At the HSE06 ΔSCF on r²SCAN+rVV10 geometries level, a Cl atom (bonded to Al; accepting an H bond from O; one of 2 alike) of intact adsorbed AlCl3 on amorphous HfO2 with 6.7 OH per nm² (coverage 0.84 per nm²) (remark: its lab check passed, but had no case like this; one small patch, and a learned potential made the glass; a bond of the surface opens) shows a core-level Cl 2p3/2 binding energy (from the vacuum level of the adsorbate-free surface, calibrated to one measured line) of 204.14 eV.

According to r2SCAN meta-GGA, the point defect Cd_{Si} in beta-silicon nitride (P63/m, No. 176) (N↑ − N↓ equivalent to 1 μB at q = -1 and 0 μB at q = -2) (remark: such values missed their lab check) has an effective phonon energy (charge -1, along the -1/-2 configuration coordinate) of 49 meV, a relaxation energy (charge -2, from the geometry of charge -1) of 0.72 eV, a Huang Rhys factor (charge -2, from the geometry of charge -1) of 10, an effective phonon energy (charge -2, along the -1/-2 configuration coordinate) of 61 meV and an emission width at 0 K (electron capture at charge -1) of 0.58 eV.

At the HSE06 hybrid DFT level, the point defect S_{O} in bixbyite indium oxide (Ia-3, No. 206) (lowest-energy configuration for each charge state) (remark: not checked against measurements) shows a transition level above the valence band top at a hydrostatic volume change of -1.5% (+2/0) of 1.536 eV, a transition level above the valence band top at a hydrostatic volume change of +1.5% (+2/0) of 1.559 eV, a transition level above the valence band top at -2% biaxial strain in the (001) plane in the most favourable orientation (+2/0) of 1.606 eV, a transition level above the valence band top at +2% biaxial strain in the (001) plane in the most favourable orientation (+2/0) of 1.592 eV, a transition level above the valence band top at -1% strain under uniaxial stress along [110] in the most favourable orientation (+2/0) of 1.557 eV and a transition level above the valence band top at +1% strain under uniaxial stress along [110] in the most favourable orientation (+2/0) of 1.548 eV.

According to r2SCAN meta-GGA, H at the Σ5 symmetric tilt grain boundary on the (310) plane with [001] tilt axis in fcc Ir (X_Ir substitutional at the GB, distance to GB plane 1.1 Å, one X atom per 0.94 nm²) (remark: this method missed its lab check; the solute relaxes over 1 Å off that site) has a segregation energy from an interstitial site in bulk Ir (negative if bound) of 0.21 eV.